Simulation summary

## Sc₂SnP in R-3m, No. 166
mBEEF results
formation energy: -1.12 eV per atom

## RhCu2Al4 in Cmmm
PET-OMat-S (machine-learned potential) results
formation energy: -0.49 eV per atom

## ordered Mo₀.₂₅W₀.₇₅C in Cm, No. 8
PET-OMat-S (machine-learned potential) results
formation energy: 0.31 eV per atom

## SnSi2Ge3 in Imm2
PBEsol results
formation energy: 0.04 eV per atom

## TiRhPdAg in Pmmm, No. 47
HSE06 results
formation energy: -0.50 eV per atom

## HgZnCdSe3 in Cc
BEEF-vdW results
formation energy: -0.47 eV per atom

## ScSbSe3 in P21/m
PBEsol results
formation energy: -0.96 eV per atom

## NiCu₂Ag₂ in Cm, No. 8
HSE06 results
formation energy: 0.18 eV per atom